crystal, symmetry, system, experiment, method, remark, result
Ba3BiAlO3, "P2_1/m, #11", -, -, r2SCAN meta-GGA, -, net magnetization 0.00 Bohr magnetons per atom
BaAl2, "Fd-3m, #227", (211) slab, -, DFT (PBE), -, γ_surf 0.60 J m-2
W2MoC3, P-62m, -, -, r2SCAN meta-GGA, -, volumetric mass density 13.31 g cm⁻³; energy above the convex hull of competing phases 0 meV atom⁻¹; atomisation energy per atom 7.57 eV atom⁻¹; density of states at the Fermi level 0.16 per eV per atom
CrB-type ThIr, -, -, -, DFT (PBEsol), -, E_form -0.93 eV atom⁻¹
BaLaRh2Si2, Pmma, -, -, r2SCAN+rVV10, -, net magnetization 0.00 Bohr magnetons per atom
Sr2PdO3, "Immm, #71", -, "density = 6.06 g/cm³ (X-ray density, X-ray powder diffraction)", r2SCAN meta-GGA, -, volumetric mass density 6.05 g cm⁻³; energy above the convex hull of competing phases -39 meV atom⁻¹; atomisation energy per atom 4.98 eV atom⁻¹
Pb solute in Ag under −1.5 GPa at T = 500 °C, -, -, -, PBEsol energies in the five-frequency model, positive pressure is hydrostatic tension, solute diffusion activation energy 1.68 eV
CsPt2Ag, "R-3m, #166", (0001) slab, -, r2SCAN meta-GGA, -, work function 1.21 eV